DFT results

Task: estimate the LAK on r2SCAN geometries result for a Ga atom (bonded to 4 O; to 5 O without the defect; 1.09 Å from the defect) at an O vacancy (charge 0; the missing O was bonded to 2 Ga and 1 Zn; nearest metals Ga at 1.1 Å, Zn at 2.1 Å, Ga at 2.8 Å, Ga at 3.0 Å and Ga at 3.2 Å) in InGaZnO4 (amorphous) (remark: such values missed their lab check; a learned potential made the glass; the sign means little, as η is near 1).
Answer: ⁷¹Ga quadrupolar coupling constant C_Q -21.7 MHz

Task: estimate the LAK on r2SCAN geometries result for a Ga atom (bonded to 5 O; 3.97 Å from the defect) at an O vacancy (charge 0; the missing O was bonded to 3 Ga; nearest metals Ga at 1.7 Å, Ga at 1.9 Å, Ga at 3.1 Å, Ga at 3.2 Å and Ga at 3.7 Å) in Ga2O3 (amorphous) (remark: such values missed their lab check; a learned potential made the glass; includes a lasting rearrangement of the glass).
Answer: ⁷¹Ga quadrupolar coupling constant C_Q -20.2 MHz